Simulation summary

crystal; symmetry; system; method; remark; result
gas-phase ion-pair formation e⁻ + NMe → N⁺ + CH3⁻ + e⁻; -; -; ωB97M-V//ωB97X-D3(BJ); not checked against measurements; thermochemical threshold Eth(0 K) 17.71 eV
gas-phase dissociation Cu(hfac)(vtms)⁺ → Cu(hfac)⁺ + SiMe3(vinyl); -; hfac: hexafluoroacetylacetonato, vtms: vinyltrimethylsilane; ωB97M-V//ωB97X-D3(BJ); "not checked against measurements; the double hybrid and the other functionals disagree"; dissociation energy at 0 K 2.41 eV
amorphous Si3N4 with 4.3 NH2 and 4.3 NH per nm²; -; "reaction RuO4 → RuO4* (in which the surface's Si-N bond parts) at a full inhibitor layer of hexafluoroacetylacetone (enol) (bound by Hhfac + NH2* → C5HO2F6* + NH3; 1.7 per nm²), 1.16 nm² cell"; rev-vdW-DF2//r2SCAN+rVV10; "not checked against measurements; a structure isn't fully relaxed; from a constrained structure, not a true saddle; its edge-sharing tetrahedra may be unusually reactive; one patch of a glass that a learned potential made; the slab has a lower form"; "transition-state energy referenced to the reactants at infinite separation 2.67 eV; ΔE‡ (from the adsorbed state) 3.02 eV; inhibitor-induced shift in transition-state energy (inhibited minus uninhibited surface, each at its best site) 2.34 eV"
the gas-phase reaction Ru(allyl)2(cod) → Ru(allyl)(cod) + allyl; -; cod: 1,5-cyclooctadiene; PBE0-D3(BJ); -; "shortest Ru-C separation between the reactant's central atom and its leaving ligand 2.168 angstrom; longest Ru-C bond length to the leaving ligand in the reactant 2.249 angstrom; total Wiberg-Mayer bond index to the leaving ligand 1.20; q_Bader(leaving ligand) in the reactant -0.24 e; electronic dissociation energy to unrelaxed fragments 350 kJ/mol"
ferroelectric Pca2_1 Hf0.5Zr0.5O2(001) film sandwiched between C-terminated TaC(111) electrodes under short-circuit conditions; -; 8 cation planes thick, ordered alloy, rock-salt TaC strained to fit the film, single domain, polarization counted from cubic fluorite; r2SCAN+rVV10; not checked against measurements; mean out-of-plane polar shift between the cation and anion sublattices in the bulk 0.29 angstrom
Au5 cluster on Ru(0001); -; lowest form found, unreacted with the surface; DFT (PBEsol); "the same calculation in r2SCAN+rVV10 missed its lab check; a larger cell may hold a lower, longer shape"; "Eb/n relative to isolated adatoms (positive = attractive) 0.17 eV; energy to remove one atom from the cluster as an isolated adatom 0.33 eV; formation energy per atom with respect to bulk metal -0.12 eV; binding energy per atom relative to free atoms (positive = bound) 3.85 eV; fragmentation energy into adsorbed clusters of 3 and 2 atoms 0.37 eV"
the reaction Mo(NH2)Cp2* → MoCp2(NH)* + H* on Mo/N-terminated β-Mo2N(001); -; -; optB88-vdW//rev-vdW-DF2; the same calculation in rev-vdW-DF2 missed its lab check; barrier height from the adsorbed reactant to the transition state 1.19 eV
bare monoclinic HfO2(-111); -; B atom (bonded to 3 Cl, and to O of the surface) of intact adsorbed BCl3, coverage 0.76 per nm²; PBEsol ΔSCF on r2SCAN+rVV10 geometries; not checked against measurements; ΔEB(B 1s) relative to B bound to 3 Cl in BCl3(g) -2.09 eV
an N vacancy near the interface of SiO2 on GaN(1-100); -; 1.8 Å into the GaN from interface 2, at a site bonded to 4 Ga; HSE06 hybrid DFT; "one site in one model; one charge is only metastable; this method missed its lab check; includes rebonding"; ΔQ (-1/-3) 8.1 amu^½ Å
wurtzite AlN alloyed with Mg and Zr at 8.33% and 8.33% of the cation sites, respectively; -; (0001) film at -1% biaxial strain, one quasi-random Al40Mg4Zr4N48 cell; r2SCAN+rVV10; not checked against measurements; "a 3.142 angstrom; unit-cell edge c 5.041 angstrom"
water-induced Si–C bond rupture in a low-κ organosilicate modeled as a Si(OH)F2-CH3 cluster in aqueous solution; -; 3 further explicit waters, in pure water, associative path; ωB97M-V/C-PCM//B3LYP-D4; this method missed its lab check; "largest free energy barrier at 25 °C measured from the reactants or any preceding minimum 174.2 kJ/mol; log10 of the Eyring rate constant per bond (s⁻¹) in pure water at 25 °C -17.7"
diamond cubic silicon; -; (Zn_{Si}–C_{Si}) defect complex, charge 0, spin 1, about C3v symmetry; DD-PBE0 on HSE06 geometries; -; "N↑ − N↓ summed over all C atoms 0.02 electrons; N↑ − N↓ summed over all Si atoms 1.78 electrons; N↑ − N↓ summed over all Zn atoms 0.20 electrons"
ligand exchange between [SiO(OH)3]⁻ and C6H6O2 yielding [Si(C6H4O2)(OH)3]⁻ and H2O in aqueous solution; -; ligand, in any protonation state: catecholate; r2SCAN-D4/SMD//B3LYP-D4 with no outer waters; not checked against measurements, and ωB97M-V/SMD's mean absolute error on binding constants is 8.1 log units; log Keq at 25 °C 6.2
interface-adjacent As vacancy in the Al2O3/In0.5Ga0.5As(001) heterostructure with a cation-terminated In0.5Ga0.5As surface; -; 4.8 Å into the In0.5Ga0.5As from interface 2, the lower cation-terminated (001) face of In0.5Ga0.5As against Al2O3, at a site bonded to 2 Ga + 2 In; HISS; "one site in one model; one charge is only metastable; includes a wider rearrangement of the stack; the same calculation in HSE06 missed its lab check"; trap energy ET − EV for the -1/-2 transition, with respect to the In0.5Ga0.5As valence band 1.37 eV
single N-for-O substitution in amorphous-phase InGaZnO4; -; at an O site originally bonded to Ga at 2.02 Å, In at 2.11 Å, In at 2.16 Å, In at 2.29 Å, Fermi level at the conduction band minimum, against ½N2 and ½O2; DD-PBE0; "a learned potential made the glass; not checked against measurements, and a related check on crystals missed; one site in one model"; formation energy in charge state -1 3.59 eV
clean (111) surface of copper; -; "surface Cu atom (bonded to 9 Cu, and to Zn of the adsorbate; level with the adsorbate-free surface's top heavy atom; one of 3 alike) beside reacted ZnMe2 (split into CH3Zn (on Cu) and CH3 (on Cu)), coverage 1.14 per nm²"; r2SCAN+rVV10; other products may be lower; "lower end of the Cu–Cu bond-length range 2.49 angstrom; max. Cu-Cu bond distance 2.53 angstrom; Cu–Zn bond length to the adsorbate 2.48 angstrom"
Mn substituting for Mo in free-standing monolayer 2H-MoTe2; -; -; r2SCAN+rVV10; -; stable charge state at midgap Fermi level 0.00 e
the reaction CH3C* → CH3* + C* on Si-terminated C54-TiSi2(111); -; -; r2SCAN+rVV10//rev-vdW-DF2; "not checked against measurements; the surface itself rearranges"; ΔrE for separately adsorbed species -0.09 eV
amorphous In-Ga-Zn oxide (In:Ga:Zn = 4:1:1); -; "H atom (neighbours In at 1.77 Å (which has 4 O); nearest O at 2.56 and 2.58 Å) at interstitial H (charge -1; as H on metal; nearest metals In at 1.8 Å, In at 2.5 Å, In at 2.9 Å, Zn at 3.3 Å and Zn at 3.5 Å)"; r2SCAN meta-GGA; "such values missed their lab check, which had only other elements; a learned potential made the glass; usually not the lowest form at this charge; includes a lasting rearrangement of the glass"; "²H NMR quadrupolar coupling parameter C_Q 0.057 MHz; EFG asymmetry parameter η 0.03"
the aqueous cleavage of the Si-C bond of Si(OH)F2-CH2SiH3 (a cluster model of SiC or SiCO) by HF2⁻; -; 3 further explicit waters, etchant at 1 mol/L, associative path; r2SCAN-D4/SMD//B3LYP-D4; this method missed its lab check; "Gibbs free energy change for forming the third intermediate (adduct) from the isolated reactants at 25 °C 5.6 kJ/mol; Gibbs energy of the fourth transition state relative to the separated reactants (Si-C breaks and H transfer, 25 °C) 93.7 kJ/mol; product-complex free energy at 25 °C, referenced to the free reactants -102.8 kJ/mol"
BCl2 + AsH3 dissociation channel of the isolated BCl2(AsH3) molecule; -; -; ωB97M-V//ωB97X-D3(BJ); not checked against measurements; energy required to break the bond at T = 0 K 0.38 eV
isolated Ir adatom on W(110) under 1.5% biaxial compressive strain; -; -; transition-state theory on PBEsol with r2SCAN+rVV10's prefactor; not checked against measurements; "per-path rate constant for hopping in the lowest-barrier direction at 25 °C 0.00020 s⁻¹; per-path rate constant for hopping in the lowest-barrier direction at 100 °C 0.29 s⁻¹; per-path rate constant for hopping in the lowest-barrier direction at 250 °C 1200 s⁻¹; per-path rate constant for hopping in the lowest-barrier direction at 400 °C 120000 s⁻¹"
ZnO; P63mc; wurtzite structure, in shear on (10-10) along [-12-10], other stresses relaxed; DFT (PBEsol); -; "Cauchy shear stress τ under 21% shear deformation 6.64 GPa; Cauchy shear stress τ under 24.5% shear deformation 6.91 GPa; Cauchy shear stress τ under 28% shear deformation 6.63 GPa"
wurtzite gallium nitride; -; (H_{i}–Zn_{Ga}) defect complex, charge 0, atom: Zn with 1 H at 1.81 Å and 3 N at 1.94 Å, part of the defect; r2SCAN ΔSCF; such values missed their lab check, which had only other elements; "Zn 2p core-level binding energy shift relative to substitutional Zn on the Ga site in charge state -1 1.38 eV; initial-state term of ΔEB(Zn 2p) (reference: Zn on the Ga site, defect charge -1) 1.58 eV; final-state contribution to the Zn 2p core-level shift relative to Zn on the Ga site in charge state -1 -0.20 eV"
beta-gallium oxide; C2/m, monoclinic; Al_{Ga}, tetrahedral Ga site, neutral, 1e20 defects/cm³, averaged over directions; PBEsol (partly with r2SCAN force constants) + T-matrix and Boltzmann transport; the same calculation in r2SCAN missed its lab check; "phonon thermal conductivity at 300 K with mean free paths limited to 20 nm by boundary scattering 5.54 W/(m·K); phonon thermal conductivity at 300 K with mean free paths limited to 100 nm by boundary scattering 9.00 W/(m·K); phonon thermal conductivity at 300 K with mean free paths limited to 1000 nm by boundary scattering 13.6 W/(m·K)"
SiH3SiHSiH3(ads) → SiH3SiH(ads) + SiH3(ads) on ZrSi2(021) (Si termination, axis order c < a < b); -; -; harmonic transition-state theory on r2SCAN+rVV10//rev-vdW-DF2; "the same calculation in rev-vdW-DF2 missed its lab check on barriers; a bond is so stretched that an adsorbate may be little more than its pieces; an earlier saddle may be higher"; log10 of the reverse rate constant in s⁻¹ at 300 °C, per site at unit coverages 1.4
CHCHC adsorbate on Ir(211); -; -; RPBE//rev-vdW-DF2; the same calculation in rev-vdW-DF2 missed its lab check; formation energy referenced to gas-phase CH4 and H2 3.21 eV
α-cristobalite SiO2(101) surface with 4.9 single silanol groups per nm²; -; "Hf atom (in C8H23HfN4; bonded to 4 N, and to 2 O of the surface) of the adsorbed product of the step O-Hf(NEtMe)3* + Me2NNH2 → O-Hf(NEtMe)2(NHNMe2)* + HNEtMe (earlier: Hf(NEtMe)4 binds at O-H and loses NEtMe as HNEtMe), coverage 0.61 per nm²"; r2SCAN+rVV10; the product may have lower forms; "shortest Hf–N bond length 2.03 angstrom; maximum Hf–N bond length 2.35 angstrom; distance from Hf to the nearest surface O atom 1.99 angstrom; max. Hf-O bond length (adsorbate-substrate) 2.51 angstrom; vertical distance above the highest heavy atom of the adsorbate-free surface 1.4 angstrom"
Mo(110) slab with a p(2×1) array of O adatoms in threefold-coordinated hollows (½ monolayer); -; "Si atom (bonded to 3 H and N; Si-N 1.75 Å) of intact adsorbed trisilylamine, coverage 0.89 per nm²"; PBEsol ΔSCF on r2SCAN+rVV10 geometries; "not checked against measurements; at best metastable, as a reacted form is lower"; Si 2p3/2 binding energy shift relative to Si bonded to 3 H and N in gas-phase SiH3(NSi2H6), with the work function of the adsorbate-free surface added -0.81 eV
an isolated pair of neutral Ca atoms; -; lowest electronic state found, head-on collision, by centre-of-mass energy; scalar-relativistic CCSD(T); "not checked against measurements; less sure, as one determinant describes the pair poorly"; "minimum interatomic separation R_min in a collision at 1 eV 3.001 angstrom; minimum interatomic separation R_min in a collision at 10 eV 1.728 angstrom"
threefold-coordinated (sp²) amorphous BN; -; one HF molecule, at one cell's lowest site, centred 2.47 Å from the nearest atom of the undisturbed glass, closest contact H to N 1.52 Å; PBE0-D3(BJ) on r2SCAN+rVV10 geometries; "not checked against measurements; the glass is a bond-switching model; for the intact gas, which may also react with the glass"; solution energy E_sol (gas-phase reference, negative = bound) -0.45 eV
Ru2LaSi2; I4/mmm, tetragonal; r2SCAN structure; DFT (PBEsol); -; "areal ballistic conductance for transport normal to the (001) plane 0.642 ×10¹⁵ S/m²; areal ballistic conductance for transport normal to the (100) plane 0.349 ×10¹⁵ S/m²; areal ballistic conductance for transport normal to the (110) plane 0.370 ×10¹⁵ S/m²; areal ballistic conductance for transport normal to the (101) plane 0.409 ×10¹⁵ S/m²; areal ballistic conductance for transport normal to the (111) plane 0.377 ×10¹⁵ S/m²"